Simulation summary

a-HfO2 (6.7 OH/nm²), reaction [C6H5N]H* + LaCp3 → [C6H5N]La(C5H5)2* + CpH (LaCp3 = tris(cyclopentadienyl)lanthanum) at a full inhibitor layer of aniline (bound by aniline + OH* → C6H6N* + H2O; 4.2 per nm²), less one molecule per cell,, surface cell area 1.19 nm², p = 10 Pa / transition-state theory on HSE06-D3(BJ)//r2SCAN+rVV10 (remark: not checked against measurements; one patch of a glass that a learned potential made; with estimated vibrations) / Arrhenius parameter E_a for the rate constant from the adsorbed state at 250 °C: 2.05 eV / log10 of the first-order rate constant for reaction of the adsorbed species, in s⁻¹, at 250 °C: -6.7 / log k_b (base 10, backward reaction, s⁻¹) at 250 °C: 9.4 / log10 of the reaction probability per impingement at T = 250 °C: -15.8